Simulation summary

* Th2Al3Si (Pmm2): r2SCAN meta-GGA energy of formation -0.54 eV per atom
* fluorite-type PtIn2: r2SCAN meta-GGA density 10.74 g/cm³, energy above competing phases -50 meV/atom, cohesive energy 4.10 eV/atom, states at Fermi level 0.37 per eV per atom [measured: density = 10.94 g/cm³ (damiaoite)]